First-principles data

Compound, Case, Method, Remark, log10(k_f/s⁻¹) at 200 °C, log10(k_f/s⁻¹) at 300 °C, log10(k_f/s⁻¹) at 400 °C, Decadic logarithm of the reactive sticking coefficient at 300 °C in the absence of blocking by the layer
the reaction Sc(Me-amd)3* → Sc(CH3NC(CH3)NCH2)(Me-amd)2* + H* on Al/Sc-terminated Al3Sc(111) precovered with 2.5 CH3CH(CH2)CH3 per nm², "2.03 nm² cell, Me-amd: N,N'-dimethylacetamidinate", harmonic transition-state theory on optB88-vdW//rev-vdW-DF2, "the same calculation in rev-vdW-DF2 missed its lab check on clean surfaces' barriers; may be too fast, as any rise to the separated fragments isn't counted", 4.8, 6.3, 7.4, 0.0